Calculated properties

formula	system	theory	remark	result
2H-molybdenum(IV) sulfide	pair made of Re on the Mo site and N on the S site (Re_Mo–N_S), 2H polytype, at the measured lattice, charge 0, atom: Mo with 1 N at 2.03 Å and 5 S at 2.41 to 2.42 Å, 2.0 Å from the defect	r²SCAN ΔSCF	such values missed their lab check, which had only other elements	core-level Mo 3d binding-energy shift (relative to the perfect crystal) 0.11 eV; initial-state part of the Mo 3d shift (relative to the perfect crystal) 0.08 eV; final-state (screening) part of the Mo 3d shift (relative to the perfect crystal) 0.03 eV
surface reaction Mo(cyclo[C(CHCH3)CHCHCHCH])_ads → Mo_ads + cyclo[C(CHCH3)CHCHCHCH]_ads on Mo(110)	-	rev-vdW-DF2	this method missed its lab check; an adsorbate's ring lies on the surface, and has nearly left its metal	activation barrier from the adsorbed reactant 0.18 eV